Calculated properties

WC predicts that BaNi2Si [Pmmn] has a density of states N(E) averaged over approximately EF ± 0.2 eV of 0.479 states/eV per atom.
r2SCAN-L predicts that hexagonal ZrSi₂ [P6₂22] has a density of states N(E) averaged over approximately EF ± 0.2 eV of 0.425 states/eV per atom.
DFT-PBEsol gives HgGe3C2 [P3m1] a density of states N(E) averaged over approximately EF ± 0.2 eV of 0.285 states/eV per atom.
DFT-HSE06 gives Mo a density of states N(E) averaged over approximately EF ± 0.2 eV of 0.427 states/eV per atom and a mean Fermi velocity ⟨vF⟩ of 10.15 10⁵ m/s.
rVV10 gives Hf2TaS5Te [P3m1] (+1.6% biaxial strain in the (0001) plane) a density of states N(E) averaged over approximately EF ± 0.2 eV of 0.416 states/eV per atom and an average in-plane stress (σxx + σyy)/2 (tensile > 0) of 2.189 GPa.
r2SCAN-L gives monoclinic Zr₄Pt₂NiPd [Pm] (-0.8% biaxial strain in the (001) plane) a density of states N(E) averaged over approximately EF ± 0.2 eV of 0.776 states/eV per atom.
DFT-r2SCAN predicts that orthorhombic LaNi [Cmcm] (+2% biaxial strain in the (001) plane, other dimensions held) has a density of states N(E) averaged over approximately EF ± 0.2 eV of 0.847 states/eV per atom, a mean Fermi velocity ⟨vF⟩ of 3.860 10⁵ m/s, a strain-induced change in total energy of 5.983 meV/atom and an average in-plane stress (σxx + σyy)/2 (tensile > 0) of 1.940 GPa.
DFT (LDA) predicts that trigonal Ta₂WMoN₄ [P3m1] (at 2 GPa) has a density of states N(E) averaged over approximately EF ± 0.2 eV of 0.291 states/eV per atom.
r2SCAN+rVV10 predicts that tetragonal TaAu [P4/mmm] has a density of states N(E) averaged over approximately EF ± 0.2 eV of 0.603 states/eV per atom and a mean Fermi velocity ⟨vF⟩ of 6.783 10⁵ m/s.
vdW-DF-cx predicts that epsilon-Ni₃N (-3% uniaxial strain along [11-20]) has a density of states N(E) averaged over approximately EF ± 0.2 eV of 0.605 states/eV per atom.
MS0 predicts that rhombohedral Sc₂InS [R3̄m] (+3% uniaxial strain along [1-100], other dimensions held) has a density of states N(E) averaged over approximately EF ± 0.2 eV of 0.473 states/eV per atom and a mean Fermi velocity ⟨vF⟩ of 4.127 10⁵ m/s.
DFT-PBEsol predicts that TaRh2 [Cmmm] (+0.75% biaxial strain in the (100) plane) has a density of states N(E) averaged over approximately EF ± 0.2 eV of 0.521 states/eV per atom, a strain-induced change in total energy of 1.843 meV/atom and an average in-plane stress (σxx + σyy)/2 (tensile > 0) of 2.734 GPa.
DFT-r2SCAN gives tetragonal Pt₅Li [P4/mmm] a density of states N(E) averaged over approximately EF ± 0.2 eV of 1.273 states/eV per atom, a modulus of rigidity (Hill average) of 56.99 GPa, a Hill-averaged Young's modulus of 150.2 GPa, an elastic stiffness coefficient c11 of 327.6 GPa, an elastic stiffness coefficient c12 of 95.31 GPa and an elastic stiffness coefficient c13 of 108.4 GPa.
DFT-HSE06 predicts that KNi2S2 [I4/mmm] (remark: doubtful: it relaxed to a cell whose proportions differ from the given one's by over 8%) has a density of states N(E) averaged over approximately EF ± 0.2 eV of 0.635 states/eV per atom.
GFN1-xTB (tight binding) gives orthorhombic ZrSe₃ [Cmcm] (-3% biaxial strain in the (010) plane) (remark: doubtful: it relaxed to a cell whose proportions differ from the given one's by over 8%) a density of states N(E) averaged over approximately EF ± 0.2 eV of 0.545 states/eV per atom, a strain-induced change in total energy of 11.54 meV/atom and an average in-plane stress (σxx + σyy)/2 (tensile > 0) of -4.484 GPa.
rSCAN predicts that Zr2S3 [C2/m] (-1.5% uniaxial strain along [100]) has a density of states N(E) averaged over approximately EF ± 0.2 eV of 0.456 states/eV per atom.